[DFT-PBEsol] monoclinic Li2PbGeTe2SSe [Cm, no. 8]: harmonic mean of the directional hole effective masses = 0.493 m0, G_Hill = 12.50 GPa, VRH Young's modulus = 31.19 GPa, maximum zone-centre phonon frequency ω_max of the modelled cell = 358.6 1/cm, ΔE_mix vs. Cm Li2PbGeS3Se and Cm Li2PbGeTe3Se = 6.735 meV atom⁻¹, Voigt-Reuss-Hill Poisson ratio ν_VRH = 0.247
[TASK] Be2ZnCdTe4 [Pc] (remark: doubtful): conduction-band effective mass = 0.62 m0
[r2SCAN-L] AlGaN2 [R3m]: average volume per atom = 11 Å³/atom
[DFT (r2SCAN)] tetragonal NiAu [P4/nmm, no. 129], under 2 GPa pressure: magnetization M = 0.3 μB per atom
[hybrid DFT (HSE06)] cubic ZrTa2 [Fd-3m, no. 227]: formation energy = 0.1 eV atom⁻¹
[DFT-PBEsol] monoclinic Ti2TaW5 [C2/m, no. 12] (remark: without LO-TO splitting): highest optical phonon frequency at Γ = 295 1/cm
[r2SCAN+SOC] rhombohedral Au5In [R32, no. 155]: formation energy = -0.1 eV atom⁻¹
[MS0] trigonal HgZn3SeTe3 [P3m1, no. 156]: average volume per atom = 28 Å³/atom